Computed values

We ran DFT-LDA on sphalerite-type Ga₀.₇₅Sc₀.₂₅N with Y occupying 4.17% of the cation sublattice (zero external stress, random alloy modelled by one Ga₃₄Sc₁₂Y₂N₄₈ SQS) (remark: the same calculation in HSE06 missed its lab check) and found that its calculated band gap (counting any defect levels) is 2.41 eV.

We ran HSE06 on r2SCAN+rVV10 geometries on the antipolar Pbca phase of HfO₂ with Sr substituted on 3.12% of the cation sites and 1.56% of the O sites vacant for charge compensation (Hf₃₁SrO₆₃ SQS supercell, one configuration, matched to the polar phase's (001) plane at -3% biaxial strain, own lowest-energy orientation) (remark: not checked against measurements) and found that its calculated band gap (counting any defect levels) is 5.89 eV.